Simulation summary

Task: estimate the LDA on rescaled PBEsol geometries result for a step-edge kink (close-packed B step with triangular microfacets) on the (111) facet of Cu (space group #225) (using the kinked (13 15 7) surface without reconstruction, kink separation 8.8 Å, terraces of width 7.3 Å) (remark: the same calculation in r2SCAN+rVV10 missed its lab check; not converged with the slab's thickness or the k-mesh).
Answer: average thermal kink spacing estimated at 25 °C for non-interacting kinks 77 nm